DFT results

orthorhombic Lu2S2Te(010) surface [Immm, No. 71], 7.8 Å thick film
functional: HISS
remark: doubtful: it includes the strain energy of another functional's geometry
surface energy σ: 0.46 J/m^2

tetragonal La4Zn2O(001) surface [I4/mmm, No. 139], 21.8 Å thick film
functional: DFT-LDA
remark: doubtful: it includes the strain energy of another functional's geometry
surface energy σ: 0.80 J/m^2

Ru3GeSi2 [P4/mmm], (110) surface, 8.3 Å film
functional: r2SCAN-L
remark: doubtful: it includes the strain energy of another functional's geometry
surface energy σ: 1.35 J/m^2

tetragonal Ca4Mg(101) surface [I4/m, No. 87], 11.1 Å thick film
functional: PBEsol+D3(BJ)
remark: doubtful: it includes the strain energy of another functional's geometry
surface energy σ: 0.78 J/m^2

MgBe2P2 [P-3m1], (11-20) surface, 5.4 Å film
functional: HSEsol
remark: doubtful: it includes the strain energy of another functional's geometry
surface energy σ: 1.12 J/m^2

SrIr2SnSb [P4/nmm], (100) surface, 8.8 Å film
functional: HSE12s
remark: doubtful: it includes the strain energy of another functional's geometry
surface energy σ: 0.95 J/m^2

orthorhombic Y2AgSe(110) surface [Cmcm, No. 63], 3.9 Å thick film
functional: HSE
remark: doubtful: it includes the strain energy of another functional's geometry
surface energy σ: 1.11 J/m^2

Sc4FeZn3 [P4/mmm], (110) surface, 4.5 Å film
functional: MACE-MPA-0 (machine-learned potential)
surface energy σ: 1.19 J/m^2

hexagonal PdNi5(10-10) surface [P-62m, No. 189], 7.5 Å thick film
functional: DFT-LDA
remark: doubtful: it includes the strain energy of another functional's geometry
surface energy σ: 3.07 J/m^2

hexagonal Sc2PBi(11-20) surface [P6_3/mmc, No. 194], 5.7 Å thick film
functional: GGA-PBEsol
surface energy σ: 1.32 J/m^2

orthorhombic MgY2(001) surface [Cmcm, No. 63], 5.4 Å thick film
functional: GGA-PBEsol
surface energy σ: 0.95 J/m^2

tetragonal CrPd4(110) surface [I4/m, No. 87], 4.3 Å thick film
functional: r²SCAN
remark: not the ground state
surface energy σ: 1.86 J/m^2